compound; space group; method; net moment [μB/atom]; experimental value
PtFe3; P4/mmm; DFT (r2SCAN); 2.33; PtFe3 (Cu3Au type, Pm-3m): saturation moment per atom 2.24 μB (0 K, ordered state)